{"compound": "Li₄SiO₄", "space_group": "Cmcm, No. 63", "method": "MACE-MPA-0 (machine-learned potential)", "lowest optical phonon at the zone centre (negative if imaginary) [cm⁻¹]": 91.18}
{"compound": "Sc2InN3", "space_group": "I4/mmm", "system": "-2.25% uniaxial strain along [001]", "method": "DFT (LDA)", "lowest optical phonon at the zone centre (negative if imaginary) [cm⁻¹]": 130.2}
{"compound": "gadolinium gold copper arsenide (Gd₂Au₂Cu₄As₅)", "space_group": "I4/mmm, No. 139", "method": "PBE+U", "net moment [μB per atom]": 1.09}
{"compound": "Co-Cu-Al compound CoCuAl₂", "space_group": "R3m, No. 160", "method": "EAM (force field)", "remark": "doubtful: it relaxed to a cell whose proportions differ from the given one's by over 8%", "shear modulus (Hill average) [GPa]": 34.79, "Young's modulus (Hill average) [GPa]": 92.20, "elastic constant C11 [GPa]": 138.1, "elastic constant C12 [GPa]": 63.05, "elastic constant C13 [GPa]": 57.94, "elastic constant C33 [GPa]": 158.3}
{"compound": "Mg10Al3In", "space_group": "Cm", "method": "DFT (r2SCAN)", "density of states within about 0.4 eV of the Fermi level [states/eV per atom]": 0.345}
{"compound": "Mn2Fe3PdNi4", "space_group": "P4mm", "method": "DFT (r2SCAN)", "net moment [μB per atom]": 1.98}
{"compound": "1T-SnS₂", "system": "uniaxial strain ε = -2% along [11-20]", "method": "PBE+D3(BJ)", "energy relative to the unstrained cell [meV/atom]": 3.371, "uniaxial stress, positive in tension [GPa]": -2.438}
{"compound": "TiMoN2", "space_group": "P-3m1", "method": "DFT (LDA)", "bulk modulus [GPa]": 359}
{"compound": "Ge₃SiC₂", "space_group": "P3m1, No. 156", "method": "GFN1-xTB (tight binding)", "volume [Å³ per atom]": 16.4}
{"compound": "wurtzite CdSe", "space_group": "P63mc", "system": "+1.5% biaxial strain in the (0001) plane", "method": "DFT (r2SCAN)", "lowest optical phonon at the zone centre (negative if imaginary) [cm⁻¹]": 35.33}
{"compound": "Ba", "space_group": "Im-3m, No. 229", "method": "DFT (PBEsol)", "bulk modulus [GPa]": 9, "lab value": "bulk modulus 10.3 GPa (300 K)"}
{"compound": "hafnium tin oxide (HfSnO₄)", "space_group": "P-4m2, No. 115", "method": "DFT (PBE)", "hole mass (harmonic mean over directions) [m_e]": 1.843}
{"compound": "Mo₂SeTe₃", "space_group": "P3m1, No. 156", "system": "P3m1 configuration, 20% heteroatomic pairs", "method": "DFT (LDA)", "remark": "doubtful: it includes the strain energy of another functional's geometry", "energy relative to the P-3m1 order with 20% unlike pairs [meV/atom]": -1.283}
{"compound": "ScH2F", "space_group": "P4/mmm", "method": "PET-MAD-S 1.6 (machine-learned potential)", "remark": "without LO-TO splitting", "top optical phonon [cm⁻¹]": 1396}
{"compound": "Ni-Pt-Pd compound Ni₂PtPd", "space_group": "Pmmm, No. 47", "method": "EAM (force field)", "bulk modulus [GPa]": 197}
{"compound": "strontium silver gold phosphide (Sr₂AgAuP₂)", "space_group": "P-6m2, No. 187", "method": "DFT (LDA)", "calculated band gap [eV]": 0.00}